First-principles data

Compound; Theory; Remark; Calculated widest DOS gap near the Fermi level EF [eV]; Calculated highest occupied to lowest unoccupied eigenvalue gap [eV]
grattarolaite (Fe3PO7); HSE06; "not the ground state; doubtful"; 0.942; 0.272